Computed values

MgZn3TeS2Se (space group Amm2) by hybrid DFT (HSE06) -> formation energy -0.92 eV/atom
KCa2InBr6 (space group R3) by rMS-RPBEl -> formation energy -1.72 eV/atom
TaRhCu2 (space group I-4m2) by MS1 -> formation energy -0.21 eV/atom
Ta2Ti2CN (space group P-3m1) by r²SCAN+SOC -> formation energy -1.07 eV/atom
CaLaAgCu (space group F-43m) by hybrid DFT (HSE06) (remark: doubtful: it includes the strain energy of another functional's geometry) -> formation energy -0.20 eV/atom
Ba3Zn2Sb4 (space group C2/m) by DFT-PBEsol -> formation energy -0.77 eV/atom
InGaSbP (space group P4/nmm) by DFT (LDA) (remark: doubtful: it includes the strain energy of another functional's geometry) -> formation energy 0.07 eV/atom
InGaS3 (space group Cmc21) by HSE06+D3(BJ) -> formation energy -0.87 eV/atom